Simulation summary

Compound  Case  Functional  Al-O Wiberg bond order (bond to the leaving group)
intermediate minimum along the Al-O bond cleavage of Al(OH)F(H₂O)-OAl(OH)₂(H₂O) (a model cluster of Al₂O₃) by HF with H₃O⁺ in aqueous solution  3 further explicit waters, etchant at 1 mol/L, its parts already together, a path on which the metal first binds the new group; at this point: with the bond whole and a new group other than water on the metal  ωB97M-V/SMD//B3LYP-D4  0.39